RPBE//r²SCAN+rVV10 predicts that the reaction AsH2C(CH3)3(g) → AsHC(CH3)3* + H* (dissociative adsorption) at neighbouring atoms of two dimers in one row (bare Si and bare Si) on clean (001) surface of silicon with 2×1 periodicity (2.36 nm² cell) (remark: not checked against measurements) has a pre-reaction adsorption energy, negative when bound of -0.57 eV.
r²SCAN+rVV10 predicts that the reaction O-Si(nPr)(OMe)2* + H2O → O-Si(nPr)(OH)(OMe)* + MeOH (co-reactant's ligand exchange; following O-H* + Si(nPr)(OMe)3 → O-Si(nPr)(OMe)2* + MeOH; the grafted Si is bonded to one O of the surface) on amorphous SiO2 with 4.1 OH per nm² (1.45 nm² cell) (remark: not checked against measurements; one patch of a glass that a learned potential made) has a pre-reaction adsorption energy, negative when bound of -0.41 eV, a reaction energy from separated reactants to separated products of 0.12 eV, a reaction energy at the most stable site found, from separated reactants to separated products of 0.06 eV, a reaction energy ΔE, separated reactants → adsorbed products (before desorption) of -0.21 eV and a desorption energy E_des (gaseous product) of 0.33 eV.
HSE06-D3(BJ)//r²SCAN+rVV10 gives the etch step (*Si)2GeCl2 + Cl(g) → (*Si)GeCl3 + *Si• (Cl• breaking the Ge-Si back bond, from the Ge side; once the site has reacted with 1 Cl2) on Si0.5Ge0.5(100)-(2×1) with its dimer atoms each bearing one Cl (at a site where one Ge atom starts bonded to Cl at 2.14, Cl at 2.24, Si at 2.37, Si at 2.46 Å, 1.22 nm² cell) (remark: not checked against measurements; includes the strain of a crowded layer; one random arrangement of the alloy; without the halogen atom's spin-orbit coupling) a binding energy of the reactant on the surface before reaction (negative if bound) of -0.22 eV.